near-interface Si vacancy, SiO₂ on the polar faces of 4H SiC, model no. 4, SiO₂ on carbon-face (0001̄) 4H-SiC, site in the SiC 6.4 Å away from interface 2, with 4 nearest-neighbour C by HSE (remark: one site in one model; the defect moves or rebonds away from this site; a broken-symmetry spin state; this method missed its lab check) -> transition level above valence band of amorphous SiO2 (0/-1) 4.69 eV, transition level below conduction band of amorphous SiO2 (0/-1) 2.79 eV
O_i near the o-Hf₀.₅Zr₀.₅O₂(100)/a-SiO₂ interface, 1.6 Å into the orthorhombic Hf0.5Zr0.5O2 from interface 2, bonded to 2 Hf + 1 O + 1 Zr at charge +2, bonded to 1 Hf + 2 Zr at charge -2 by HSE (remark: one site in one model; a metastable level; includes a wider rearrangement of the stack; the defect moves or rebonds away from this site; this method missed its lab check) -> transition level above valence band of amorphous SiO2 (-1/-2) 1.85 eV, transition level below conduction band of amorphous SiO2 (-1/-2) 5.62 eV
Si on Hf's site near the interface of monoclinic HfO2(001) on amorphous SiO2, site 3.9 Å inside monoclinic HfO₂, counted from interface 1, coordinated to 7 O by HSE (remark: one site in one model; a metastable level; this method missed its lab check) -> transition level above valence band of amorphous SiO2 (-1/-2) 5.42 eV, transition level below conduction band of amorphous SiO2 (-1/-2) 2.06 eV
missing Ge atom close to the SiO₂/Ge(001) heterointerface, Ge side of interface 1, 2.0 Å in, site bound to 4 Ge by HSE (remark: one site in one model; one charge is only metastable; not converged with the cell's size; this method missed its lab check) -> transition level above valence band of amorphous SiO2 (-3/-4) 4.55 eV, transition level below conduction band of amorphous SiO2 (-3/-4) 2.92 eV
interstitial O near the interface of SiO2 on Si0.5Ge0.5(001) strained to Si, 2.4 Å into the amorphous SiO2 from interface 1, bonded to 2 Si at charge 0, bonded to 2 Si at charge -2 by HSE (remark: one site in one model; one charge is only metastable; includes a wider rearrangement of the stack; the defect moves or rebonds away from this site; not converged with the cell's size; its depth differs with its charge; this method missed its lab check) -> transition level above valence band of amorphous SiO2 (-1/-2) 2.98 eV, transition level below conduction band of amorphous SiO2 (-1/-2) 4.49 eV